Calculated properties

crystal & case & method & barrier ZPE correction (referenced to the adsorbed initial state) [eV] & ZPE correction to the transition-state energy relative to the separated reactants [eV] & zero-point energy correction to the adsorption energy prior to reaction [eV] & ZPE correction to the reaction energy (separated reactants → product) [eV] \\
\hline
α-cristobalite SiO$_{2}$(101) at a single-silanol coverage of 4.9 groups/nm² & etch step (*O)3SiF + HF(g) → (*O)2SiF2 + *OH (HF breaking the Si-O back bond; biaxially strained by +2%), 1.70 nm² surface cell & r2SCAN+rVV10 & -0.08 & 0.01 & 0.08 & 0.10 \\